{"formula": "Ba5SrS2Se4", "sg": "C2/m", "xc": "DFT-PBEsol", "atomic volume [Å³ per atom]": 33.1}
{"formula": "Pd3Nb2", "sg": "Immm, orthorhombic", "case": "-1.5% uniaxial strain along [010]", "xc": "DFT (r2SCAN)", "lowest optical phonon frequency at Γ (imaginary shown as negative) [cm⁻¹]": 90.78}
{"formula": "sodium germyl", "sg": "P21/m, monoclinic", "xc": "PET-MAD-S 1.6 (machine-learned potential)", "formation energy per atom [eV/atom]": -0.05}
{"formula": "Cs2K2OBr2", "sg": "I4/mmm", "xc": "SCAN", "atomic volume [Å³ per atom]": 35.4}
{"formula": "Na2H2ClF3", "sg": "Pm, monoclinic", "case": "+4.5% biaxial strain in the (001) plane", "xc": "MACE-MPA-0 (machine-learned potential)", "strain energy [meV atom⁻¹]": 6.522, "avg. in-plane stress (+ = tension) [GPa]": 1.380}
{"formula": "Na2RbAs", "sg": "Fm-3m, cubic", "xc": "DFT-PBEsol", "bulk modulus K [GPa]": 22}
{"formula": "YLaRbKTe4", "sg": "P2/m, monoclinic", "xc": "DFT (LDA)", "formation energy per atom [eV/atom]": -1.43}
{"formula": "iodine(I) bromide", "sg": "Cmcm, orthorhombic", "xc": "DFT (r2SCAN)", "calculated bandgap [eV]": 1.70}
{"formula": "CaSrBr2", "sg": "R-3m, rhombohedral", "case": "-1.5% uniaxial strain along [1-100]", "xc": "DFT (r2SCAN)", "lowest optical phonon frequency at Γ (imaginary shown as negative) [cm⁻¹]": 39.44}
{"formula": "ZrV3S5Te3", "sg": "P3m1, trigonal", "xc": "DFT (LDA)", "magnetic moment per atom [μB per atom]": 0.25}
{"formula": "CsSrCO3F", "sg": "P-6m2", "case": "-0.75% biaxial strain in the (11-20) plane", "xc": "DFT-PBEsol", "remark": "without LO-TO splitting", "ω_max(Γ) [cm⁻¹]": 1439}
{"formula": "SrMg2TeO6", "sg": "R-3", "case": "at 7.5 GPa", "xc": "QSGW", "calculated bandgap [eV]": 7.47}